Simulation summary

formula  case  functional  result
clean Si(001)-2x1, P top layer  neutral P atom on Si's site, 2.36 nm² simulation cell  r²SCAN+rVV10  average phosphorus–host bond length (phosphorus in the second atomic layer) 2.31 Å; mean length of the P atom's bonds to the host (in the third atomic layer (between the dimer rows)) 2.41 Å; mean length of the P atom's bonds to the host (in the third atomic layer (under a dimer row)) 2.29 Å; mean length of the P atom's bonds to the host (in the fourth atomic layer (between the dimer rows)) 2.38 Å; mean length of the P atom's bonds to the host (in the fourth atomic layer (under a dimer row)) 2.30 Å; d_avg of the P–host bonds with P in atomic layer 6 2.34 Å
clean GaAs(111)B-(2×2) surface  neutral P atom on As's site, 1.66 nm² simulation cell  r²SCAN+rVV10  mean length of the P atom's bonds to the host (in an adatom's place) 2.36 Å; mean length of the P atom's bonds to the host (in the top atomic layer (a site that bears an adatom)) 2.40 Å; mean length of the P atom's bonds to the host (in the top atomic layer (a threefold site)) 2.33 Å; bond length averaged over all bonds from a third-atomic-layer P atom to the host lattice 2.35 Å; mean length of the P atom's bonds to the host (in the fifth atomic layer) 2.38 Å